Calculated properties

compound  symmetry  expt.  functional  result
AgMn2GaS4  Pmn21  -  r²SCAN  theoretical direct band gap 2.47 eV
MnVTi  Imma  -  GGA-PBEsol  ρ_calc 6.43 g/cm^3; total density of states (TDOS) at E_F 0.57 per eV per atom
GdCoIr2B2  P6/mmm  -  r²SCAN  net spin moment 1.13 μ_B/atom
Cr2O2F3  C2/c  -  r²SCAN+U  volume 10.3 A^3/atom
Ba5Sb3  I4/mcm  -  r²SCAN  maximum atomic magnetic moment μ_max 0.19 μ_B; saturation magnetization 0.05 T; absolute spin polarisation at the Fermi level 73 %; energy gain of the FM state over the most stable alternative spin configuration 10 meV per magnetic atom
AlMg2LiO4  Cmmm  -  r²SCAN  net spin moment 0.00 μ_B/atom
cubic BiLi3  Fm-3m  formation enthalpy = -55.5 kcal/mol (298 K)  GGA-PBE  E_f -0.55 eV per atom
CoNiSr2O5  Ima2  -  r²SCAN+U  ρ_calc 5.23 g/cm^3; total density of states (TDOS) at E_F 0.23 per eV per atom